Calculated properties

Task: estimate the DFT-LDA result for a Tl atom occupying an Al lattice site (Tl_{Al}) in calcium nickel aluminum silicide (Ca₂Ni₃AlSi₄) [P4̄m2, No. 115] (substitution level 1/4) (remark: doubtful: it includes the strain energy of another functional's geometry).
Answer: ΔE_sub 1.67 eV

Task: estimate the r2SCAN meta-GGA result for an Al atom occupying a Si lattice site (Al_{Si}) (site 3 of 3) in ordered Ge₂.₅Si₁.₅C₃ [Cm, No. 8] (substitution level 1/9).
Answer: ΔE_sub -0.04 eV